DFT results

Within r2SCAN meta-GGA, V2W7 (P-3m1) is found to have a plasma frequency ωp of 6.27 eV, an RMS Fermi velocity of 7.84 ×10⁵ m/s, a λ × ρ0 of 10.5 ×10⁻¹⁶ Ω m², a ħω_p,min of 6.02 eV, a maximum Drude plasma frequency of 6.40 eV and a ρλ product along the best axis of 10.3 ×10⁻¹⁶ Ω m².